First-principles data

| compound | space group | system | method | remark | result |
|---|---|---|---|---|---|
| triclinic NpHg₂KBr₈ | P1̄ | - | r2SCAN+rVV10 | - | spontaneous magnetization 0.11 T |
| rhombohedral Ti₃CrS₆(112̄6) | R3̄ | terminated by 3 S, with CrTi₃ beneath | DFT-r2SCAN | - | vacuum work function 4.72 eV |
| tetragonal Al₄Ga₂PdY(1 0 0) | P4/mmm | YPdAl₂-terminated, with Ga₂Al₂ beneath and, on the other side, Ga₂Al₂-terminated, with YPdAl₂ beneath | DFT-r2SCAN | - | mean E_surf 1.23 J m-2; mean direction-averaged surface stress (tensile positive) 2.5 N/m |
| monoclinic Ga₄SrO₇ | C2/c | - | DFT-r2SCAN | - | energy above hull (E_hull) 4 meV/atom; atomisation energy per atom 5.06 eV atom⁻¹; ρ_calc 4.65 g/cm3 |
| monoclinic RbHSO₄ | Pc | H vacancy defect (Vac_H), Wyckoff site 2a, x = 0.0, y = 0.43, z = 0.3 | r2SCAN with HSE06 band edges | further charges may be stable | unpaired-electron count n_unp at a net charge of 0 1; unpaired-electron count n_unp at a net charge of -1 0.00 |
| wurtz-stannite CdAg₂GeS₄ | - | antisite Cd on the Ag sublattice (Cd_Ag) | DFT-HSE06 | further charges may be stable | (1+/0) defect level above the top of the valence band 1.73 eV; (1+/0) defect level below the bottom of the conduction band 0.03 eV |
| β-Ge3N4 | P63/m | interstitial Ge | DD-RSH-CAM | further charges may be stable | (4+/3+) defect level above the top of the valence band 0.02 eV; (4+/3+) defect level below the bottom of the conduction band 4.40 eV; (3+/2+) defect level above the top of the valence band 0.24 eV; (3+/2+) defect level below the bottom of the conduction band 4.19 eV; (2+/1+) defect level above the top of the valence band 2.67 eV; (2+/1+) defect level below the bottom of the conduction band 1.75 eV |
| orthorhombic Ag₂GeS₃ | Cmc2₁ | Agᵢ migration, ion charge: 1, path: the easiest | HSE06 on a learned potential's paths | - | migration barrier E_m 0.03 eV |